Calculated properties

| Compound | Space group | Case | Functional | Remark | Result |
|---|---|---|---|---|---|
| CdCo$_2$NbP$_3$ | Amm2, orthorhombic | - | r²SCAN+rVV10 | - | volume 14.5 Å³ per atom |
| zinc blende MnN | - | - | DFT-PBEsol | - | energy of formation -0.41 eV per atom |
| Fe$_6$SrSb | P4/nmm, tetragonal | - | DFT-r2SCAN | the magnetic order is undecided | largest atomic moment 2.89 μB; magnetisation 0.00 T; size of the spin polarisation at Fermi level 0.00 %; lead of parallel spins over the best other order 0.0 meV per magnetic atom |
| CsBaSi2NH6F22 | P1 | - | DFT-r2SCAN | - | volume 14.4 Å³ per atom |
| ScLa$_2$N$_3$ | Cm, monoclinic | - | DFT-r2SCAN | - | density 6.19 g/cm³; energy above competing phases 71 meV/atom; cohesive energy 6.05 eV/atom |
| Nb$_6$BaK$_5$O$_{18}$ | P-3m1, trigonal | double counting: following, bands: r2scan, kelvin: 600 | r²SCAN+DMFT at 600 K | - | magnetic ions' share of the states at the poorer edge of the gap by DMFT, taken as 0 if there is no gap or a wide band sets it 0.00 % |
| Nb4Fe4Ge3Si4 | I4/mmm | - | DFT-r2SCAN | - | volume 13.7 Å³ per atom |
| Ti$_2$CO | R-3m, rhombohedral | - | the RPA on formation and cohesion (on r²SCAN's orbitals) | - | cohesive energy by the RPA 6.56 eV per atom |
| Y2Fe2Pd | I4/mmm | - | DFT-r2SCAN | - | energy of formation -0.11 eV per atom |
| MoV$_3$O$_6$ | R3, rhombohedral | - | r²SCAN+U | - | volume 10.6 Å³ per atom |
| CaMnFe4O8 | F-43m | - | r²SCAN+U | - | net moment 1.07 μB per atom |
| GdBrF | P63mc | - | r²SCAN+rVV10 | - | bulk modulus 50 GPa |